a single Sb adatom at a densely packed step edge of Ir(100) was studied in transition-state theory on PBEsol with r²SCAN+rVV10's prefactor (remark: the same calculation in r2SCAN+rVV10 missed its lab check on barriers), where its hopping rate per path along the step edge, at its foot, at 25 °C equals 55 s⁻¹, its hopping rate per path along the step edge, at its foot, at 100 °C equals 7900 s⁻¹, its hopping rate per path along the step edge, at its foot, at 250 °C equals 2.3e+06 s⁻¹ and its hopping rate per path along the step edge, at its foot, at 400 °C equals 5.3e+07 s⁻¹.

an adsorbed Mg monomer at a type-B step (triangular microfacet) on Al(111) was studied in transition-state theory on RPBE with r²SCAN+rVV10's prefactor (remark: the same calculation in r2SCAN+rVV10 missed its lab check on barriers), where its hopping rate per path along the step edge, at its foot, at 25 °C equals 1.9e+08 s⁻¹, its hopping rate per path along the step edge, at its foot, at 100 °C equals 1.4e+09 s⁻¹, its hopping rate per path along the step edge, at its foot, at 250 °C equals 1.3e+10 s⁻¹ and its hopping rate per path along the step edge, at its foot, at 400 °C equals 4.4e+10 s⁻¹.

Within transition-state theory on PBEsol, an adsorbed Zr monomer at a type-B step (triangular microfacet) on Pt(111) (remark: the same calculation in r2SCAN+rVV10 missed its lab check on barriers; the adatom is metastable, as it's lower once it enters or rearranges the surface) is found to have a hopping rate per path along the step edge, at its foot, at 25 °C of 210 s⁻¹, a hopping rate per path along the step edge, at its foot, at 100 °C of 21000 s⁻¹, a hopping rate per path along the step edge, at its foot, at 250 °C of 4.1e+06 s⁻¹ and a hopping rate per path along the step edge, at its foot, at 400 °C of 7.7e+07 s⁻¹.

Within transition-state theory on r²SCAN+rVV10, an adsorbed Al monomer at a type-B step (triangular microfacet) on Ag(111) (remark: this method missed its lab check on barriers; the adatom is metastable, as it's lower once it enters or rearranges the surface) is found to have a hopping rate per path along the step edge, at its foot, at 25 °C of 6.3e+07 s⁻¹, a hopping rate per path along the step edge, at its foot, at 100 °C of 5.6e+08 s⁻¹, a hopping rate per path along the step edge, at its foot, at 250 °C of 6.7e+09 s⁻¹ and a hopping rate per path along the step edge, at its foot, at 400 °C of 2.7e+10 s⁻¹.